atomic N on the Al-terminated θ-CuAl2(001) surface, 1.4 N atoms/nm², most stable site / r2SCAN+rVV10 on rescaled rev-vdW-DF2 geometries (remark: the same calculation in rev-vdW-DF2 missed its lab check on pure metals) / binding energy of N to the surface with respect to gaseous NH3 minus 3/2 H2 (negative when exothermic): -0.62 eV
AlMe3 adsorbed on bare TiN(111), ending in Ti, non-dissociative adsorption, θ = 1.08 nm⁻² / r2SCAN+rVV10 (remark: this method missed its lab check; the program warned about an electronic state; the slab's magnetism is unchecked; the slab's magnetism is probably much exaggerated; at best metastable, as a reacted form is lower in r2SCAN+rVV10) / adsorption energy relative to half a TMA dimer in the gas phase: -2.45 eV
H-covered AlN(000-1), reaction InCH3(g) → InCH3* (adsorption of a growth species), H on three top atoms in four, 1.00 nm² cell / RPBE//r2SCAN+rVV10 (remark: not checked against measurements) / adsorption energy (negative if bound): -0.36 eV
AlCl3 on the fully Si–Cl terminated Si(111) surface, non-dissociative adsorption, θ = 0.87 nm⁻² / HSE06-D3//r2SCAN+rVV10 (remark: not checked against measurements) / adsorption energy referenced to half a gas-phase Al2Cl6 molecule: 0.28 eV
AlMe2Cl adsorbed on hydroxylated β-Ga2O3(010), with 5.8 terminal OH and 5.8 bridging OH per nm², non-dissociative adsorption, θ = 0.73 nm⁻² / rev-vdW-DF2//r2SCAN+rVV10 (remark: not checked against measurements) / adsorption energy referenced to ½ [Me2AlCl]2: -1.12 eV
AlMe3 adsorbed on amorphous Si3N4 with 4.3 NH2 and 4.3 NH per nm², non-dissociative adsorption, θ = 0.86 nm⁻² / r2SCAN+rVV10 (remark: not checked against measurements; one small patch, and a learned potential made the glass; the surface is metastable, as it has a lower form) / adsorption energy relative to half a TMA dimer in the gas phase: -1.09 eV
AlMe3 adsorbed on GaAs(100)-(2×2), ending in As-S pairs, non-dissociative adsorption, θ = 0.78 nm⁻² / ωB97M-V//r2SCAN+rVV10 (remark: not checked against measurements; at best metastable, as a reacted form is lower in r2SCAN+rVV10) / adsorption energy relative to half a TMA dimer in the gas phase: -0.54 eV
free-standing 1H-MoS2 monolayer with one top-face S monovacancy and a single He atom on the sheet / rev-vdW-DF2 on r2SCAN+rVV10 geometries (remark: r2SCAN+rVV10 missed its lab check on the few such cases measured) / adsorption energy (in its physisorption well on the upper side, negative if bound): -0.026 eV